First-principles data

Q: What does HISS give for trigonal Ba3Nb2TiO9 (P-3m1)?
A: The electronic density of states near the Fermi level (within about 0.4 eV) is 0.197 states/eV per atom.

Q: What does MS2 give for cubic CrRh2S4 (Fd-3m)?
A: The electronic density of states near the Fermi level (within about 0.4 eV) is 0.596 states/eV per atom and the highest spin magnetic moment among all atomic sites is 3.106 μB.

Q: What does BEEF-vdW give for tetragonal Pt7GeSi6 (P4/mmm) (using the Co7GeSi6 cell parameters)?
A: The electronic density of states near the Fermi level (within about 0.4 eV) is 0.243 states/eV per atom.

Q: What does optPBE-vdW give for CoAu3In3Sn (Pmm2) (spins alternating (010) planes)?
A: The electronic density of states near the Fermi level (within about 0.4 eV) is 0.560 states/eV per atom and the highest spin magnetic moment among all atomic sites is 0.581 μB.

Task: estimate the rev-vdW-DF2 result for rhombohedral ZrNb3Se8 (R-3m) (using the ZrTi3Se8 cell parameters).
Answer: electronic density of states near the Fermi level (within about 0.4 eV) 0.552 states/eV per atom

Q: What does rev-vdW-DF2 give for monoclinic TiTa2SnSe8 (P2/m)?
A: The electronic density of states near the Fermi level (within about 0.4 eV) is 0.407 states/eV per atom.

Task: estimate the N12 result for trigonal NaLiCuF6 (P312).
Answer: electronic density of states near the Fermi level (within about 0.4 eV) 0.348 states/eV per atom, spin polarisation of the electronic states near the Fermi level 79.31 % and highest spin magnetic moment among all atomic sites 0.438 μB

Q: What does r2SCAN meta-GGA give for tetragonal CrCu3 (I4/mmm)?
A: The electronic density of states near the Fermi level (within about 0.4 eV) is 0.276 states/eV per atom, the G_VRH is 59.34 GPa, the Hill Young's modulus EH is 155.9 GPa, the highest spin magnetic moment among all atomic sites is 3.485 μB, the polycrystalline Poisson's ratio ν (Hill average) is 0.314 and the longitudinal sound speed in the polycrystalline material is 5.178 km/s.